NiTiTeO6 in P42nm, gap: HSE06, wavelength: 262, period: 106, width: 32, height: 158
functional: r²SCAN+U with the gap of HSE06, with independent particles
film's refractive index n at 262 nm: 2.82
film's extinction coefficient k at 262 nm: 0.52